DFT results

Crystal & Symmetry & Case & Theory & Remark & Result \\
\hline
MgF₂ (magnesium fluoride) & #136 & rutile-type structure, in shear on (010) along [001], other stresses relaxed & r²SCAN & - & change in volume when sheared to 1.4% strain 0.0 %; change in volume when sheared to 3.5% strain 0.0 %; change in volume when sheared to 7% strain 0.1 %; change in volume when sheared to 10.5% strain 0.2 %; change in volume when sheared to 14% strain 0.3 %; change in volume when sheared to 17.5% strain 0.4 % \\
TiO₂ (titanium oxide) & #141 & anatase structure, in tension along [110], other stresses relaxed & r²SCAN & past the first instability in r2SCAN & volumetric strain at a tensile strain of 22.5% 6.5 %; volumetric strain at a tensile strain of 25% 7.6 %; volumetric strain at a tensile strain of 27.5% 8.8 %; volumetric strain at a tensile strain of 30% 10.2 %; volumetric strain at a tensile strain of 32.5% 11.5 %; volumetric strain at a tensile strain of 35% 13.0 % \\
SiC & #216 & in tension along [210], other stresses relaxed & r²SCAN & - & volumetric strain at a tensile strain of 30% 16.9 %; volumetric strain at a tensile strain of 32.5% 17.6 %; volumetric strain at a tensile strain of 35% 18.4 % \\
Ru & #194 & ordered V-for-Ru substitution (1 per 16 Ru sites), neutral Ru15V cell of symmetry P-6m2, in tension along [0001], other stresses relaxed & r²SCAN & - & volumetric strain at a tensile strain of 10.5% 6.5 %; volumetric strain at a tensile strain of 11.1% 6.9 %; volumetric strain at a tensile strain of 12.5% 7.6 %; volumetric strain at a tensile strain of 15% 8.7 % \\
InN & P63mc & wurtzite structure, in shear on (0001) along [1-100], other stresses relaxed & r²SCAN & - & change in volume when sheared to 36.8% strain -5.6 %; change in volume when sheared to 38.5% strain -6.2 % \\
intermetallic CoAl & #221 & under a constant hydrostatic pressure of 4 GPa, in tension along [100], other stresses relaxed, stress and strain counted from the hydrostatic state & r²SCAN & run without spin, though a magnetic state lies lower at the highest stress; past the first instability in r2SCAN & volumetric strain at a tensile strain of 27.5% 8.5 %; volumetric strain at a tensile strain of 30% 9.3 %; volumetric strain at a tensile strain of 32.5% 10.3 %; volumetric strain at a tensile strain of 35% 11.5 %; volumetric strain at a tensile strain of 37.5% 12.7 %; volumetric strain at a tensile strain of 40% 13.9 % \\
intermetallic PtAl₂ & #225 & fluorite-type structure, in shear on (110) along [1-10], other stresses relaxed & r²SCAN & past the first instability in r2SCAN & change in volume when sheared to 14% strain 0.0 %; change in volume when sheared to 17.5% strain -0.1 %; change in volume when sheared to 21% strain -0.2 %; change in volume when sheared to 24.5% strain -0.2 %; change in volume when sheared to 28% strain -0.3 %; change in volume when sheared to 31.5% strain -0.2 % \\
BAs & #216 & under a constant hydrostatic tension of 2 GPa, in shear on (111) along [11-2], other stresses relaxed, stress and strain counted from the hydrostatic state & r²SCAN & - & change in volume when sheared to 21% strain -0.1 %; change in volume when sheared to 24.5% strain -0.2 %; change in volume when sheared to 28% strain -0.6 %; change in volume when sheared to 31.5% strain -0.8 %; change in volume when sheared to 35% strain -1.2 %; change in volume when sheared to 38.5% strain -1.3 % \\
ZrN (zirconium nitride) & #225 & under a constant hydrostatic pressure of 8 GPa, in tension along [111], other stresses relaxed, stress and strain counted from the hydrostatic state & r²SCAN & - & volumetric strain at a tensile strain of 1% 0.4 %; volumetric strain at a tensile strain of 2.5% 1.0 %; volumetric strain at a tensile strain of 5% 2.1 %; volumetric strain at a tensile strain of 7.5% 3.1 %; volumetric strain at a tensile strain of 10% 4.4 %; volumetric strain at a tensile strain of 12.5% 5.7 % \\
NbN (niobium nitride) & #225 & in compression along [100], other stresses relaxed & r²SCAN & in r2SCAN the structure is unstable, or nearly so, even before it's strained & (V − V_0)/V_0 at 12% strain in compression -6.4 %; (V − V_0)/V_0 at 14% strain in compression -6.9 %; (V − V_0)/V_0 at 16% strain in compression -7.6 %; (V − V_0)/V_0 at 18% strain in compression -7.2 %; (V − V_0)/V_0 at 20% strain in compression -6.5 %; (V − V_0)/V_0 at 22% strain in compression -5.7 % \\
CdS (cadmium sulfide) & #216 & in shear on (111) along [1-10], other stresses relaxed & r²SCAN & - & change in volume when sheared to 21% strain -2.3 %; change in volume when sheared to 24.5% strain -3.2 %; change in volume when sheared to 28% strain -4.3 %; change in volume when sheared to 31.5% strain -5.5 %; change in volume when sheared to 35% strain -6.7 %; change in volume when sheared to 36.8% strain -7.3 % \\
ZnTe & F-43m & in tension along [100], other stresses relaxed & r²SCAN & past the first instability in r2SCAN & volumetric strain at a tensile strain of 30% 14.4 %; volumetric strain at a tensile strain of 32.5% 16.1 %; volumetric strain at a tensile strain of 35% 17.8 %; volumetric strain at a tensile strain of 37.5% 19.5 %; volumetric strain at a tensile strain of 40% 21.0 %; volumetric strain at a tensile strain of 42.5% 21.6 % \\
Nb & #229 & in shear on (110) along [1-10], other stresses relaxed & r²SCAN & - & change in volume when sheared to 1.4% strain 0.0 %; change in volume when sheared to 3.5% strain 0.0 % \\
In2O3 & Ia-3 & bixbyite-type structure, in tension along [110], other stresses relaxed & r²SCAN & - & volumetric strain at a tensile strain of 15% 5.1 %; volumetric strain at a tensile strain of 16.2% 5.5 %; volumetric strain at a tensile strain of 17.5% 6.1 % \\
Mo & Im-3m & ordered alloy with Au on 1 of 16 Mo sites, neutral Mo15Au cell of symmetry Pm-3m, in tension along [100], other stresses relaxed & r²SCAN & - & volumetric strain at a tensile strain of 12.5% 3.8 %; volumetric strain at a tensile strain of 15% 3.9 % \\
GaSb (gallium antimonide) & #216 & in compression along [111], other stresses relaxed & r²SCAN & - & (V − V_0)/V_0 at 0.8% strain in compression -0.5 %; (V − V_0)/V_0 at 2% strain in compression -1.3 %; (V − V_0)/V_0 at 4% strain in compression -2.5 %; (V − V_0)/V_0 at 6% strain in compression -3.5 %; (V − V_0)/V_0 at 8% strain in compression -4.5 %; (V − V_0)/V_0 at 10% strain in compression -5.5 % \\
W & #229 & ordered La-for-W substitution (1 per 16 W sites), neutral W15La cell of symmetry Pm-3m, in tension along [100], other stresses relaxed & r²SCAN & - & volumetric strain at a tensile strain of 15% 5.6 % \\
GeTe & #160 & polar rhombohedral structure, in tension along [2-1-10], other stresses relaxed & r²SCAN & past the first instability in r2SCAN & volumetric strain at a tensile strain of 5% 2.1 %; volumetric strain at a tensile strain of 7.5% 3.5 %; volumetric strain at a tensile strain of 10% 5.0 %; volumetric strain at a tensile strain of 12.5% 6.5 %; volumetric strain at a tensile strain of 15% 8.0 %; volumetric strain at a tensile strain of 17.5% 9.4 % \\
intermetallic TiAl & #123 & L10 structure, in uniaxial strain normal to (001), lateral lattice held & r²SCAN & run without spin, though a magnetic state lies lower at the highest stress; past the first instability in r2SCAN & volumetric strain at a tensile strain of 6% 6.0 %; volumetric strain at a tensile strain of 9% 9.0 %; volumetric strain at a tensile strain of 12% 12.0 %; volumetric strain at a tensile strain of 15% 15.0 %; volumetric strain at a tensile strain of 18% 18.0 %; volumetric strain at a tensile strain of 21% 21.0 % \\
MgAl₂O₄ (magnesium aluminum oxide) & #227 & spinel structure, in shear on (111) along [-1-12], other stresses relaxed & r²SCAN & - & change in volume when sheared to 21% strain 0.4 % \\
Ni3Al & Pm-3m & L12 structure, in shear on (111) along [11-2], other stresses relaxed & PBEsol & - & change in volume when sheared to 1.4% strain 0.0 %; change in volume when sheared to 3.5% strain 0.0 %; change in volume when sheared to 7% strain 0.1 %; change in volume when sheared to 10.5% strain 0.1 % \\
MoS₂ (molybdenum sulfide) & #194 & 2H polytype, in shear on (10-10) along [-12-10], other stresses relaxed & r2SCAN+rVV10 & - & change in volume when sheared to 1.4% strain 0.0 %; change in volume when sheared to 3.5% strain 0.1 %; change in volume when sheared to 7% strain 0.2 %; change in volume when sheared to 10.5% strain 0.5 %; change in volume when sheared to 14% strain 0.8 % \\
ZnO (zinc oxide) & #186 & wurtzite structure, under a constant hydrostatic pressure of 4 GPa, in tension along [2-1-10], other stresses relaxed, stress and strain counted from the hydrostatic state & r²SCAN & - & volumetric strain at a tensile strain of 15% -1.6 %; volumetric strain at a tensile strain of 15.4% -1.9 %; volumetric strain at a tensile strain of 15.8% -2.1 %; volumetric strain at a tensile strain of 17.5% -3.6 % \\
ZrO₂ (zirconium oxide) & #29 & polar orthorhombic structure, axes b < c < a, in tension along [010], other stresses relaxed & r²SCAN & - & volumetric strain at a tensile strain of 1% 0.4 %; volumetric strain at a tensile strain of 2.5% 1.1 %; volumetric strain at a tensile strain of 5% 2.3 %; volumetric strain at a tensile strain of 7.5% 3.4 %; volumetric strain at a tensile strain of 10% 4.4 %; volumetric strain at a tensile strain of 12.5% 5.1 % \\